With PBE, we obtain for the V<sub>Al</sub><sup>0</sup> defect in nickel monoaluminide (space group R-3m) (under +1.6% of biaxial strain in the (0001) plane ({111} on the underlying cubic axes), 32-atom cell, Al-rich) a formation energy of 2.0 eV.